DFT results

lanthanum zirconium nitride (LaZr3N4) in Cmmm
functional: r2SCAN
energy of formation: -1.76 eV per atom

yttrium tantalum boride (YTaB4) in P6/mmm
functional: PET-OMat-S (machine-learned potential)
energy of formation: -0.72 eV per atom

intermetallic MgHfGa2 in P4/mmm
functional: HSE06
remark: doubtful: it includes the strain energy of another functional's geometry
energy of formation: -0.36 eV per atom

cadmium lead oxide (CdPbO3) in R-3
functional: SevenNet-0 (machine-learned potential)
energy of formation: -0.99 eV per atom

intermetallic AuPd2In3 in P4/mmm
functional: r2SCAN
energy of formation: -0.41 eV per atom

niobium vanadium carbide (NbVC) in I-42d
functional: r2SCAN+SOC
energy of formation: -0.49 eV per atom

Co2YSiP in I4mm
functional: r2SCAN
energy of formation: -0.94 eV per atom

WC-type ZrSe in P-6m2
functional: r2SCAN-L
energy of formation: -1.45 eV per atom

Cu2BeGeTe4 in I-4
functional: PBEsol+D3(BJ)
remark: doubtful: it includes the strain energy of another functional's geometry
energy of formation: -0.02 eV per atom

ScNa2SbS4 in P2/m
functional: LDA
energy of formation: -1.32 eV per atom

MgLaCu2 in R-3m
functional: r2SCAN+SOC
energy of formation: -0.15 eV per atom

AlSnCu in Ima2
functional: r2SCAN+SOC
energy of formation: 0.06 eV per atom

Al2Ti2CN in Imm2
functional: PBEsol
energy of formation: -0.62 eV per atom

ScCu4Al in F-43m
functional: PBEsol
energy of formation: -0.31 eV per atom

PbZrO3 in R-3c
functional: MACE-MPA-0+D3(BJ) (machine-learned potential)
energy of formation: -2.64 eV per atom

intermetallic ScTiZr6Cu4 in I4mm
functional: r2SCAN+D3(BJ)
energy of formation: -0.12 eV per atom

intermetallic Mo3Al5 in Cmmm
functional: MS2
energy of formation: -0.15 eV per atom

Mg3BN3 in P4/mmm
functional: WC
remark: doubtful: it includes the strain energy of another functional's geometry
energy of formation: -1.07 eV per atom

intermetallic IrCu7 in Fm-3m
functional: MS2
remark: doubtful: it includes the strain energy of another functional's geometry
energy of formation: 0.04 eV per atom

MgAg2SiO4 in C2/m
functional: PBEsol+D3(BJ)
energy of formation: -1.84 eV per atom

Ga2CaSe2Te2 in Cccm
functional: PBEsol
energy of formation: -0.82 eV per atom

intermetallic VPd2Zn in P4/mmm
functional: r2SCAN-L
energy of formation: -0.33 eV per atom

SnGeTiO6 in P312
functional: HSE06
energy of formation: -2.13 eV per atom

TiTaMoRh in F-43m
functional: rSCAN
remark: doubtful: it includes the strain energy of another functional's geometry
energy of formation: -0.50 eV per atom

Sb3AlAs4 in P3m1
functional: r2SCAN
remark: doubtful: it relaxed to a cell whose proportions differ from the given one's by over 8%
energy of formation: -0.04 eV per atom

titanium zirconium germanide (TiZrGe) in Ima2
functional: MACE-MPA-0 (machine-learned potential)
energy of formation: -0.60 eV per atom

HgZn4S4Te in R3m
functional: LDA
remark: doubtful: it includes the strain energy of another functional's geometry
energy of formation: -0.59 eV per atom

Hf3TiO8 in P-43m
functional: r2SCAN
energy of formation: -3.75 eV per atom

strontium niobium nickel arsenide (SrNbNiAs2) in I-4m2
functional: r2SCAN
energy of formation: -0.79 eV per atom

Cu6TeSe6 in R-3m
functional: r2SCAN
energy of formation: 0.04 eV per atom

hafnium iridium germanide (HfIrGe2) in P4/nmm
functional: r2SCAN
energy of formation: -0.54 eV per atom

TlK2AsCl6 in R3
functional: r2SCAN
energy of formation: -1.44 eV per atom